Simulation summary

Ag3Zn, (111)-oriented film, ~9 Å thick, outermost Ag replaced by Sn; DFT-LDA (remark: doubtful); N(E) within ~0.2 eV of E_F: 0.300 states/eV per atom